crystal	system	theory	remark	Gibbs energy of the reactant complex relative to the separated reactants (25 °C) [kJ/mol]	Gibbs energy of the first transition state relative to the separated reactants (Si-N forms and Si-O forms, 25 °C) [kJ/mol]	Gibbs energy of the first intermediate relative to the separated reactants (adduct, 25 °C) [kJ/mol]	Gibbs energy of the second transition state relative to the separated reactants (Si-Si breaks, 25 °C) [kJ/mol]	Gibbs energy of the second intermediate relative to the separated reactants (with the bond broken and a new group on the center, 25 °C) [kJ/mol]	Gibbs energy of the product complex relative to the separated reactants (25 °C) [kJ/mol]
Si-Si bond cleavage in Si(SiH3)F2-SiH3 (a cluster model of silicon) by NH3 in aqueous solution	3 further explicit waters, etchant at 1 mol/L, associative path	DLPNO-CCSD(T)/CBS//B3LYP-D4 plus ωB97M-V/SMD solvation	this method missed its lab check	30.4	74.0	49.5	107.1	96.5	-96.0